Relaxed structures from a DFT study of B on C's site next to O on C's site in C (Fd-3m)

They can include metastable forms, forms that only their symmetry keeps from distorting, and reference structures, such as a clean host or a free molecule. Many lattices were held, and may come from another functional. Learned potentials proposed many of the starting structures, and made any amorphous part.

A supercell with the defect (1 B, 214 C and 1 O atoms, charge -2, net moment 1 μB), relaxed in HSE06:
216
Lattice="0 0 10.6793 0 -10.6793 0 10.6793 0 0" pbc="T T T"
C 0.445 -10.236 0.444
C 4.004 -10.232 0.444
C 7.561 -10.237 0.443
C 5.793 -8.462 0.444
C 9.324 -8.476 0.44
C 2.223 -8.447 0.441
C 0.421 -6.691 0.414
C 4.047 -6.704 0.409
C 7.565 -6.677 0.443
C 5.797 -4.894 0.445
C 9.345 -4.898 0.445
C 4.062 -3.08 0.442
C 7.569 -3.113 0.445
C 2.228 -1.339 0.448
C 5.799 -1.322 0.444
C 9.334 -1.326 0.447
O 2.606 -4.764 0.452
C 0.428 -3.112 0.466
C 3.112 -9.338 1.331
C 6.676 -9.348 1.331
C 10.227 -9.349 1.332
C 1.321 -7.558 1.326
C 4.907 -7.571 1.319
C 8.45 -7.57 1.332
B 3.193 -5.754 1.317
C 6.679 -5.785 1.335
C 10.233 -5.787 1.329
C 4.928 -3.987 1.35
C 8.454 -4.005 1.336
C 3.119 -2.226 1.333
C 6.686 -2.215 1.338
C 10.213 -2.208 1.334
C 1.335 -0.444 1.336
C 4.896 -0.441 1.335
C 8.45 -0.439 1.334
C 1.174 -3.859 1.494
C 2.224 -10.231 2.223
C 5.783 -10.23 2.224
C 9.342 -10.234 2.224
C 0.439 -8.454 2.215
C 7.562 -8.455 2.223
C 4.002 -8.444 2.216
C 2.193 -6.655 2.204
C 5.788 -6.672 2.224
C 9.343 -6.674 2.22
C 0.423 -4.883 2.237
C 7.566 -4.894 2.226
C 2.21 -3.101 2.244
C 5.805 -3.102 2.228
C 9.335 -3.111 2.23
C 0.442 -1.328 2.229
C 4.004 -1.333 2.226
C 7.567 -1.328 2.227
C 4.062 -4.863 2.267
C 1.332 -9.34 3.11
C 4.89 -9.338 3.111
C 8.453 -9.343 3.113
C 6.673 -7.563 3.112
C 10.231 -7.563 3.11
C 3.103 -7.546 3.097
C 1.325 -5.78 3.108
C 4.916 -5.769 3.129
C 8.452 -5.786 3.116
C 3.125 -3.997 3.121
C 6.682 -4.001 3.12
C 10.21 -4.008 3.136
C 1.339 -2.204 3.137
C 4.897 -2.221 3.117
C 8.452 -2.221 3.119
C 3.113 -0.44 3.116
C 6.673 -0.441 3.115
C 10.233 -0.442 3.116
C 0.444 -10.231 4.005
C 4.003 -10.23 4.003
C 7.563 -10.233 4.004
C 5.782 -8.451 4.001
C 9.343 -8.454 4.002
C 2.224 -8.448 3.997
C 0.439 -6.668 4.002
C 4.004 -6.666 3.997
C 7.563 -6.675 4.004
C 2.225 -4.893 4
C 5.798 -4.895 4.017
C 9.33 -4.894 4.018
C 0.442 -3.113 4.013
C 4.002 -3.106 4.012
C 7.566 -3.112 4.01
C 2.223 -1.322 4.018
C 5.784 -1.331 4.006
C 9.345 -1.334 4.007
C 3.112 -9.342 4.891
C 6.672 -9.343 4.892
C 10.233 -9.344 4.892
C 1.332 -7.562 4.889
C 4.89 -7.561 4.889
C 8.453 -7.565 4.892
C 3.113 -5.782 4.891
C 6.677 -5.783 4.899
C 10.229 -5.785 4.897
C 1.335 -4.005 4.897
C 4.896 -4.002 4.898
C 8.449 -4.005 4.903
C 3.115 -2.219 4.902
C 6.674 -2.223 4.896
C 10.234 -2.225 4.9
C 1.335 -0.441 4.9
C 4.893 -0.442 4.895
C 8.454 -0.445 4.895
C 2.222 -10.236 5.783
C 5.783 -10.233 5.783
C 9.345 -10.236 5.784
C 0.444 -8.456 5.78
C 4.002 -8.453 5.78
C 7.563 -8.455 5.782
C 2.223 -6.674 5.782
C 5.782 -6.674 5.782
C 9.341 -6.676 5.782
C 0.445 -4.896 5.786
C 4.003 -4.895 5.785
C 7.561 -4.896 5.785
C 2.225 -3.116 5.789
C 5.785 -3.114 5.787
C 9.345 -3.116 5.789
C 0.446 -1.337 5.79
C 4.004 -1.333 5.788
C 7.565 -1.335 5.786
C 1.335 -9.354 6.666
C 4.892 -9.345 6.671
C 8.454 -9.346 6.673
C 3.111 -7.568 6.671
C 6.671 -7.566 6.671
C 10.233 -7.567 6.67
C 1.334 -5.787 6.674
C 4.893 -5.786 6.674
C 8.447 -5.785 6.665
C 3.114 -4.008 6.679
C 6.677 -4.006 6.672
C 10.233 -4.01 6.676
C 1.335 -2.232 6.682
C 4.895 -2.224 6.676
C 8.456 -2.227 6.676
C 3.114 -0.448 6.676
C 6.674 -0.445 6.674
C 10.234 -0.449 6.676
C 2.22 -8.472 7.547
C 9.328 -4.901 7.548
C 0.445 -10.242 7.564
C 4.004 -10.237 7.562
C 7.564 -10.236 7.564
C 5.782 -8.456 7.561
C 9.344 -8.458 7.562
C 0.44 -6.68 7.557
C 3.999 -6.675 7.567
C 7.564 -6.678 7.557
C 2.225 -4.9 7.572
C 5.793 -4.895 7.557
C 0.449 -3.126 7.575
C 4.009 -3.118 7.566
C 7.567 -3.116 7.564
C 2.226 -1.343 7.572
C 5.786 -1.335 7.565
C 9.347 -1.34 7.567
C 3.113 -9.352 8.446
C 1.339 -7.587 8.433
C 8.45 -7.569 8.45
C 6.682 -5.789 8.446
C 10.209 -5.783 8.432
C 4.914 -4.007 8.443
C 10.234 -9.352 8.453
C 6.672 -9.346 8.452
C 4.894 -7.567 8.45
C 3.11 -5.785 8.464
C 1.337 -4.025 8.475
C 8.455 -4.008 8.451
C 3.118 -2.236 8.465
C 6.68 -2.224 8.452
C 10.237 -2.234 8.46
C 1.335 -0.453 8.459
C 4.895 -0.445 8.452
C 8.456 -0.449 8.454
C 2.224 -10.238 9.344
C 5.784 -10.235 9.343
C 9.344 -10.241 9.343
C 0.44 -8.465 9.341
C 3.997 -8.459 9.336
C 7.563 -8.46 9.341
C 2.191 -6.688 9.338
C 5.799 -6.677 9.332
C 9.334 -6.683 9.339
C 0.429 -4.935 9.341
C 4.044 -4.896 9.327
C 7.568 -4.897 9.342
C 5.798 -3.111 9.342
C 9.348 -3.123 9.349
C 4.012 -1.334 9.347
C 7.567 -1.336 9.344
C 2.236 -3.139 9.369
C 0.449 -1.347 9.352
C 1.163 -5.949 10.087
C 8.445 -9.357 10.234
C 1.334 -9.347 10.233
C 4.894 -9.345 10.23
C 3.118 -7.565 10.224
C 6.679 -7.57 10.229
C 10.203 -7.593 10.238
C 4.92 -5.797 10.22
C 8.452 -5.788 10.232
C 3.234 -3.983 10.236
C 6.683 -4.005 10.233
C 10.239 -4.016 10.238
C 1.341 -2.243 10.25
C 4.924 -2.202 10.236
C 8.456 -2.225 10.234
C 3.116 -0.447 10.235
C 6.679 -0.441 10.234
C 10.235 -0.449 10.236
